DFT results

r2SCAN+rVV10 gives a film of P213 PtAl(100) on P42/nmc ZrO2(100), lattice match 2 a shortest distance across of 1.83 Å and an interface dipole of 1.47 eV.
r2SCAN+rVV10 predicts that a film of Fm-3m Pt(110) on I4mm Pb2ZrTiO6(110) [perovskite (100)] has a shortest distance across of 2.12 Å and an interface dipole of 1.15 eV.
r2SCAN+rVV10 predicts that a film of Fm-3m Cu(111) on R-3 ZnGeO3(0001) has a shortest distance across of 2.33 Å and an interface dipole of 0.437 eV.
r2SCAN+rVV10 gives a film of Pbam Ru5Si3(010) on R-3c LaAlO3(01-12) a shortest distance across of 2.00 Å.
r2SCAN+rVV10 predicts that a film of P63/mmc Tm(0001) on P42/mnm MgF2(100) has a shortest distance across of 2.18 Å and an interface dipole of -0.628 eV.
r2SCAN+rVV10 predicts that C2/m Ni3Sn4(100) on Cmcm CaPtO3(011) has a shortest distance across of 1.79 Å and an interface dipole of -1.28 eV.
r2SCAN+rVV10 gives a film of Im-3m W(111) on P63/mmc YSF(0001), lattice match 2 a shortest distance across of 2.15 Å and an interface dipole of -0.249 eV.
r2SCAN+rVV10 gives a film of P42/mnm FeGa3(001) on F-43m InAs(100) a shortest distance across of 2.30 Å and an interface dipole of -1.10 eV.
r2SCAN+rVV10 predicts that a film of Cmcm CaAg(010) on Fm-3m Mg2Sn(111) has a shortest distance across of 2.76 Å and an interface dipole of -0.498 eV.
r2SCAN+rVV10 predicts that a film of I41/amd Sn(110) on R-3m Ba2NF(10-14) has a shortest distance across of 2.15 Å and an interface dipole of 3.02 eV.
r2SCAN+rVV10 predicts that Pm-3m TiRu(100) on P21/c Ag2SiS3(001) has a shortest distance across of 2.47 Å and an interface dipole of 0.810 eV.
r2SCAN+rVV10 gives P63/mmc Ti2InN(0001) on P63/mmc CaIn2P2(0001) a shortest distance across of 2.80 Å and an interface dipole of 0.292 eV.
r2SCAN+rVV10 predicts that a film of Pnma IrSi(101) on Fm-3m CaO(100) has a shortest distance across of 1.71 Å and an interface dipole of 3.22 eV.
r2SCAN+rVV10 gives a film of Imm2 Cu2SnTe3(010) on R-3m CaCN2(01-12) a shortest distance across of 2.05 Å and an interface dipole of 0.466 eV.
r2SCAN+rVV10 predicts that a film of Fd-3m Si(100) on Fd-3m Ge(100), lattice match 2 has a shortest distance across of 2.42 Å and an interface dipole of 0.308 eV.
r2SCAN+rVV10 gives Fd-3m YNi2(111) on Pa-3 RuTe2(111) a shortest distance across of 2.44 Å and an interface dipole of -1.66 eV.